Calculated properties

## Pt2PdTeSe5 (space group Cm)
r2SCAN+D3(BJ) results
density ρ: 8.928 g/cm3
nearest-neighbor distance averaged over all atoms: 2.534 Å
unit cell dimension a: 6.590 Å
unit-cell edge length b: 11.38 Å
c-axis lattice parameter: 5.053 Å
lattice angle β of the conventional cell: 90.60 deg